Simulation summary

LuScAsTe [R3m] was studied in HSE06 hybrid DFT, where its formation energy equals -1.51 eV/atom.